Calculated properties

Crystal  System  Functional  Remark  net areal density of Ni atoms added per cycle at 100 °C [atoms/nm²]
thermal ALD of Ni on Ni(111) from Ni(dmap)2, then Al(CH3)3  doses: 10 Pa for 2 s then 100 Pa for 10 s, with 5 s purges, dmap: 1-dimethylamino-2-propoxide  a mean-field microkinetic model on optB88-vdW//rev-vdW-DF2 (worse than guessing on published processes)  this model missed its lab check; the model has no sink for the precursor's carbon, so any that stays limits growth; no growth of Ni, with solid Al2O3 favoured; that may be false, as this functional puts deposition too far uphill  0.00